Formula  Symmetry  Functional  Result
Mn3Sn2Se2  R-3m  r²SCAN  average Bader charge of Mn 0.64 e; average Bader charge of Sn -0.07 e; average Bader charge of Se -0.89 e
Pd1 Sn1 Y1  P6̄2m, #189  r²SCAN  average Bader charge of Y 1.65 e; average Bader charge of Pd -0.90 e; average Bader charge of Sn -0.75 e
Ti5Re24  I-43m  r²SCAN  average Bader charge of Ti 1.50 e; average Bader charge of Re -0.31 e
Al2 Cl8 Li1 Rb1  R3̄, #148  r²SCAN+rVV10  average Bader charge of Rb 0.89 e; average Bader charge of Li 0.92 e; average Bader charge of Al 2.46 e; average Bader charge of Cl -0.84 e
orthorhombic yttrium fluoride  -  r²SCAN  average Bader charge of Y 2.43 e; average Bader charge of F -0.81 e
Ba1 Br1 O4 Tc1  C2/m, #12  r²SCAN+rVV10  average Bader charge of Ba 1.67 e; average Bader charge of Tc 2.63 e; average Bader charge of O -0.89 e; average Bader charge of Br -0.75 e
Ge7 P12 Ra1  R3̄, #148  r²SCAN  average Bader charge of Ra 1.53 e; average Bader charge of Ge 0.57 e; average Bader charge of P -0.46 e
In1 Li2 Pt1  F4̄3m, #216  r²SCAN  average Bader charge of Li 0.85 e; average Bader charge of Pt -1.81 e; average Bader charge of In 0.10 e
C₁₀H₈IN₃NiO  C2/m, #12  r²SCAN+rVV10  average Bader charge of Ni 0.83 e; average Bader charge of C 0.20 e; average Bader charge of O -0.45 e; average Bader charge of N -0.86 e; average Bader charge of H 0.09 e; average Bader charge of I -0.50 e
Ta1 V1 W3  Cmcm, #63  r²SCAN  average Bader charge of Ta 0.62 e; average Bader charge of V 0.79 e; average Bader charge of W -0.47 e
MgTiTa  P4/nmm  r²SCAN  average Bader charge of Mg 0.63 e; average Bader charge of Ti 0.45 e; average Bader charge of Ta -1.08 e
Ca2Au3Ga4  Cmce  r²SCAN  average Bader charge of Ca 1.39 e; average Bader charge of Au -1.05 e; average Bader charge of Ga 0.10 e
C₁₀H₂₂O₂Sn  P1̄, #2  r²SCAN+rVV10  average Bader charge of Sn 1.42 e; average Bader charge of H 0.00 e; average Bader charge of C 0.11 e; average Bader charge of O -1.23 e
As3 K3 Sn1  Cm, #8  r²SCAN+rVV10  average Bader charge of K 0.75 e; average Bader charge of Sn 0.19 e; average Bader charge of As -0.81 e
Ga8 La3  Immm, #71  r²SCAN  average Bader charge of La 1.44 e; average Bader charge of Ga -0.54 e
Ni2 P1 Si1  Pbca, #61  r²SCAN  average Bader charge of Ni -0.12 e; average Bader charge of Si 0.55 e; average Bader charge of P -0.32 e
Au1 Cu4 Sb1  F4̄3m, #216  r²SCAN  average Bader charge of Cu 0.02 e; average Bader charge of Au -0.41 e; average Bader charge of Sb 0.31 e
Co1 Ru1 S2  P4̄m2, #115  r²SCAN+rVV10  average Bader charge of Co 0.47 e; average Bader charge of Ru 0.46 e; average Bader charge of S -0.46 e
Ir1 Ti5 Zn2  I4/mmm, #139  r²SCAN  average Bader charge of Ti 1.03 e; average Bader charge of Ir -2.97 e; average Bader charge of Zn -1.09 e
K2TaF7  Pnma  r²SCAN  average Bader charge of K 0.92 e; average Bader charge of Ta 3.27 e; average Bader charge of F -0.73 e
Cu1 Pd1 Sn4  I4/mcm, #140  r²SCAN  average Bader charge of Pd -0.70 e; average Bader charge of Cu -0.06 e; average Bader charge of Sn 0.19 e
tantalum diantimonide (TaSb₂)  C2/m, #12  r²SCAN  average Bader charge of Ta 0.99 e; average Bader charge of Sb -0.49 e
Rh1 Sb2 Zr6  P6̄2m, #189  r²SCAN  average Bader charge of Zr 1.03 e; average Bader charge of Rh -2.48 e; average Bader charge of Sb -1.85 e
Cu4 Ga4 Sr3  Immm, #71  r²SCAN  average Bader charge of Sr 1.37 e; average Bader charge of Cu -0.54 e; average Bader charge of Ga -0.49 e